Simulation summary

compound & symmetry & method & transverse acoustic velocity v$_T$ in polycrystalline form [km s⁻¹] & Θ$_D$ (elastic) [K] \\
\hline
Ta$_3$CrMo$_2$Co$_3$Pt$_3$ & P$\bar{1}$ & PET-OMat-S (machine-learned potential) & 2.669 & 363.8 \\
In$_3$Te$_2$S$_2$ & C2/m & r²SCAN & 1.926 & 213.8 \\
Ca2C3 & C2/m & PBEsol & 3.996 & 547.4 \\
AlIn$_3$O$_4$F$_4$ & P3m1 & HSE06 & 2.814 & 388.3 \\
Ca2PtO4 & Imma & PBEsol & 2.161 & 302.7 \\
Li2ScRhO4 & P2/m & PBEsol & 3.592 & 563.4 \\
MgCdSn$_2$P$_4$ & I$\bar{4}$ & PET-OMAD-S (machine-learned potential) & 2.606 & 296.5 \\
Ca2Sn4Se5S & Cmmm & PET-OMat-S (machine-learned potential) & 2.239 & 247.1 \\